With r2SCAN+rVV10, we obtain for Cs8Na2In2OS7 (space group P1) a magnetic moment of 0.00 μB per atom.